Computed values

compound, space group, case, theory, result
C22H14N2, P21/c, at 3 GPa, r2SCAN+D3(BJ), longest N bond length in the first coordination shell 1.010 Å; relative change in volume ΔV/V_0 -11.91 %
Mn2N, Pnnm, -, r2SCAN, longest N bond length in the first coordination shell 1.976 Å
AgCNSe, Pnnm, +2.4% biaxial strain in the (010) plane, r2SCAN, longest N bond length in the first coordination shell 1.169 Å; ε_zz (z normal to the (010) plane) -1.398 %
C13H10N4S5, C2, at 2 GPa, r2SCAN+D3(BJ), longest N bond length in the first coordination shell 1.436 Å; relative change in volume ΔV/V_0 -10.95 %